- clinohedrite (CaZnSiO₄·H₂O): r2SCAN meta-GGA ΔEf -2.3 eV per atom
- La3NiAlS7 [P63], at 600 K: r2SCAN meta-GGA cubic anharmonicity of the forces at classical thermal amplitudes as a percentage of the harmonic term 25, % of heat-carrying phonon scattering from 4ph processes 8, coherences' conductivity κC as a percentage of total lattice thermal conductivity 25
- Ti2GeO6 [P42/mnm], electrons: HSE06 + SOC Seebeck coefficient at 300 K and a carrier concentration of 1e+18 cm⁻³ -558 uV/K, Seebeck coefficient at 300 K and a carrier concentration of 1e+19 cm⁻³ -361 uV/K, Seebeck coefficient at 300 K and a carrier concentration of 1e+20 cm⁻³ -176 uV/K, Seebeck coefficient at 300 K and a carrier concentration of 1e+21 cm⁻³ -53 uV/K
- La₃BeAlS₇ [No. 173], temperature: 300 K: r2SCAN meta-GGA phonon frequency below which 50% of the heat is carried 37 cm^-1, phonon frequency below which 90% of the heat is carried 156 cm^-1
- BaSi₂As₂ [No. 105], temperature: 600 K: r2SCAN+rVV10 phonon frequency below which 50% of the heat is carried 31 cm^-1, phonon frequency below which 90% of the heat is carried 117 cm^-1
- CuV2O6 [C2/c]: r2SCAN meta-GGA constant-volume specific heat (Cv, 298 K) 0.626 kJ/(kg K)
- monoclinic Sr₂ScSbO₆: r2SCAN meta-GGA αe 2.42, e⁻ polaron binding energy 165 meV, polaron effective mass m*p (electron) 1.0 m₀, effective longitudinal optical phonon frequency 66 meV
- La₆MgSn₂S₁₄ [No. 143], holes: r2SCAN + SOC maximum power factor per unit relaxation time (PF/τ) at 300 K 4.4 ×10¹⁰ W/(m K² s), maximum power factor per unit relaxation time (PF/τ) at 600 K 11 ×10¹⁰ W/(m K² s), maximum power factor per unit relaxation time (PF/τ) at 900 K 16 ×10¹⁰ W/(m K² s)
- TiGeO₄ [No. 119], holes: r2SCAN + SOC maximum power factor per unit relaxation time (PF/τ) at 300 K 10 ×10¹⁰ W/(m K² s), maximum power factor per unit relaxation time (PF/τ) at 600 K 30 ×10¹⁰ W/(m K² s), maximum power factor per unit relaxation time (PF/τ) at 900 K 47 ×10¹⁰ W/(m K² s)
- CuIn₂PS₂ [No. 119]: r2SCAN meta-GGA rate of change of the top mode's frequency with pressure 5.5 cm-1/GPa, Grueneisen coefficient of the highest-lying vibrational mode 1.18, minimum mode Grüneisen parameter γ_min (ω ≥ 50 cm-1) -1.5, modulus of volume elasticity 71 GPa
- PrAgSn [No. 186], electron transport: HSE06 hybrid DFT Seebeck coefficient at 900 K and a carrier concentration of 1e+18 cm⁻³ -27 uV/K, Seebeck coefficient at 900 K and a carrier concentration of 1e+19 cm⁻³ -27 uV/K, Seebeck coefficient at 900 K and a carrier concentration of 1e+20 cm⁻³ -32 uV/K, Seebeck coefficient at 900 K and a carrier concentration of 1e+21 cm⁻³ -45 uV/K
- Ca₂Sb₂O₂Se₃ [No. 12]: r2SCAN + SOC (remark: The undoped crystal's own electrons and holes change the coefficient by 10 μV/K or more up to 10¹⁸ per cm³ at 600 K and up to 10¹⁹ at 900 K, and the second set's often at heavier doping and lower temperature too. Those values hang on the gap, and on giving electrons and holes the same relaxation time. r2SCAN usually makes a gap too narrow. HSE06 gives these bands a gap of 0.63 eV) undoped thermopower S at 300 K with relaxation time inversely proportional to the DOS 424 uV/K, undoped thermopower S at 600 K with relaxation time inversely proportional to the DOS 240 uV/K, undoped thermopower S at 900 K with relaxation time inversely proportional to the DOS 177 uV/K
- Cd3BeTe4 [P-43m]: r2SCAN and r2SCAN+rVV10 (remark: signs depend on the cell's orientation) linear electrooptic coefficient r41 (electronic only) -3.10 pm/V
- V(BF₄)F [No. 15]: r2SCAN+U (remark: has imaginary modes; without LO-TO splitting) highest Γ-point phonon frequency 1106 cm^-1
- Zr₃Ni₂Pd₂Sb₄ [No. 6]: r2SCAN + SOC (remark: The undoped crystal's own electrons and holes change the coefficient by 10 μV/K or more up to 10²¹ per cm³ at 300 K, up to 10²¹ at 600 K and up to 10²¹ at 900 K, and the second set's often at heavier doping and lower temperature too. Those values, of which some even have their sign reversed, hang on the overlap, and on giving electrons and holes the same relaxation time. HSE06 gives these bands no gap) thermopower S (undoped, best-conducting direction, 300 K) 7 uV/K, thermopower S (undoped, best-conducting direction, 600 K) 13 uV/K, thermopower S (undoped, best-conducting direction, 900 K) 13 uV/K, intrinsic S at T = 300 K along the principal axis with the second-largest σ -41 uV/K, intrinsic S at T = 600 K along the principal axis with the second-largest σ -63 uV/K, intrinsic S at T = 900 K along the principal axis with the second-largest σ -77 uV/K
- CuBSe₂ [No. 12]: r2SCAN meta-GGA phonon cutoff frequency 1031 cm^-1, centroid of the phonon DOS 261 cm^-1, Debye temp. (from avg. phonon frequency) 500 K, width of the widest forbidden frequency range between phonon bands 383 cm^-1, zero-point vibrational energy 48.5 meV/atom, constant-volume specific heat (Cv, 298 K) 0.363 kJ/(kg K)